clean α-Al<sub>2</sub>O<sub>3</sub>(0001) surface, band of the symmetric N-C stretch of CH3 bonded to N (the lower in wavenumber of 2 such; one mode per cell) at the reacting site after the step SiMe2(NMe2)2 → SiMe2(NMe2)* + NMe2*, in-plane cell area of 1.4 nm² by r²SCAN+rVV10 (remark: such values missed their lab check in r2SCAN+rVV10; other bonds also changed, which the equation doesn't show; the product may have lower forms) → ν̃_harm 912 1/cm, harmonic frequency with H replaced by D 806 1/cm